ordered In0.5Ga0.5S [P6_3mc, #186], sheet, 1-layer by r²SCAN+D4 -> ΔEf -0.7 eV atom⁻¹
Mg2Zr3Pd3 [P63/mcm], neutral Pd vacancy, 32-atom cell, from the pure elements by SG4 (remark: doubtful: it includes the strain energy of another functional's geometry) -> formation enthalpy 2.6 eV
MgSr4Ba5 [P4/mmm, #123] by vdW-DF3-opt1 -> electronic density of states near the Fermi level (within about 0.2 eV) 1.509 states/eV per atom
HfGe [Fm-3m, #225] by AM05 -> atomic volume 19 Å^3/atom
PtAuGa2 [Pmc21], (110) surface, 9.3 Å film by HSE06 -> electronic density of states near the Fermi level (within about 0.2 eV) 0.229 states/eV per atom
GaAu2Sr [P6_3/mmc, #194], (11-20)-oriented surface, thickness t = 11.3 Å by HSE06 -> E_vac − EF 3.5 eV
InAgSe2 [R-3m, #166], Ru incorporated on the Ag sublattice (RuAg), 1-in-13 replacement by PBEsol -> theoretical energy separation between the highest filled and lowest empty states 0.000 eV
Ca2MnN3 [P-1] by PBEsol -> ΔEf -1.0 eV atom⁻¹